1. Ti2Ru2IrRhAl2 [I4mm]: r2SCAN meta-GGA polycrystalline transverse sound velocity 3.501 km/s, Debye temperature from elastic constants 482.5 K
2. HfTa2C3 (10-10) [P-3m1], 11.0 Å film: DFT-LDA DOS within ~0.2 eV of EF 0.287 states/eV per atom
3. Ag6BiSbSe6 [R3]: LAK (remark: doubtful: it includes the strain energy of another functional's geometry) formation energy from the elements -0.23 eV per atom
4. Ba2Ge [Pnma], Sn substituting for Ge, 1 in 8: GGA-PBEsol substitutional energy -0.31 eV
5. Hf2ZrSnS8 [P2/m], Bi substituting for Hf (site 2 of 2), 1 in 4: PBE+D3(BJ) (remark: doubtful) M_tot per cell 0.211 μ_B, largest atomic spin magnetic moment 0.021 μ_B
6. MnFeNi [P3m1], neutral antisite Fe on the Mn sublattice, 27-atom cell: r2SCAN meta-GGA (remark: doubtful: the cells may be in different spin or electronic states, so their differences needn't come from the stated change) DOS within ~0.4 eV of EF 0.890 states/eV per atom, spin polarisation in the vicinity of the Fermi level -25.57 %, M_tot per cell 56.83 μ_B, largest atomic spin magnetic moment 2.777 μ_B
7. InTe, Zn substituting for In in a sheet, 1 in 18: GGA-PBEsol a-axis length 4.296 angstrom, separation of the outermost nuclei along the surface normal 5.589 angstrom, average bond length at the dopant site (4 nearest neighbors) 2.631 angstrom, ΔA_atom/A_atom 0.300 %
8. hP12-WB2 [P63/mmc], O dopant on a B site (site 3 of 3), 4.17% O: GGA-PBEsol DOS within ~0.4 eV of EF 0.301 states/eV per atom
9. WN (10-10) [P63mc], 5.1 Å film: DFT-LDA DOS within ~0.4 eV of EF 0.789 states/eV per atom
10. PbBi2Te4 [R3m], ultrathin sheet, 1 layer: DFT-LDA (remark: doubtful) VBM depth below vacuum 5.66 eV
11. MoPt, film, in (001) orientation,, about 10 Å thick ({10-10} on the underlying hexagonal axes), with Ir for the outermost Pt: vdW-DF-cx work function Φ 4.72 eV
12. ZnSiN2 [R-3m]: rev-vdW-DF2 me* 0.42 m_e
13. NaMnAs [P4/nmm], Mg substituting for Mn, 1 in 8: GGA-PBE M_tot per cell 5 μ_B, largest atomic spin magnetic moment 3.571 μ_B
14. wurtzite SiC (11-20), 4.6 Å film, hydrogen-capped: PBE0@PBE VBM depth below vacuum 6.52 eV
15. BaCaTiNbO6 [P4mm]: RPBE (remark: doubtful: it includes the strain energy of another functional's geometry) Ba2TiNbO6–Ca2TiNbO6 mixing energy (P4/mmm endmembers as reference) -0.338 meV atom⁻¹
16. Ge3Si3N8 [R-3m], O dopant on a N site (next to 3 Ge and 1 Si), 1 in 16: GGA-PBE theoretical largest energy gap near the Fermi level 1.599 eV, theoretical E_LUMO − E_HOMO 0.000 eV
17. ZrNiGe2 (100) [Pmn21], 3.9 Å film: r2SCAN meta-GGA (remark: doubtful: it includes the strain energy of another functional's geometry) surface energy per unit area 1.25 J m⁻²
18. AlGa3N4 [P3m1]: GGA-PBEsol me* 0.20 m_e
19. InGaP2 (100) [Pmn21], 4.0 Å film: PBEsol+D3(BJ) electron affinity χ 3.64 eV
20. PtPdGe2 [Pmc21]: r2SCAN meta-GGA theoretical band gap Eg 0.00 eV
21. Ni2GeSi [Pmc21]: PET-OMat-S (machine-learned potential) GH 56.11 GPa, Young's modulus (Voigt–Reuss–Hill average) 149.4 GPa, ν_VRH 0.331, longitudinal wave speed cL in a polycrystal 5.625 km/s, polycrystalline transverse sound velocity 2.826 km/s, Debye temperature from elastic constants 402.4 K
22. TaWMoP3 [P3m1], neutral interstitial Ta, 24-atom cell, from the pure elements: WC (remark: doubtful: it includes the strain energy of another functional's geometry) E_f 6.55 eV
23. ilmenite KSbO3 (11-20), 8.2 Å film: GGA-PBE surface energy per unit area 0.57 J m⁻²
24. Li2Sb2SeS3 [Pm]: PW91 formation energy from the elements -0.69 eV per atom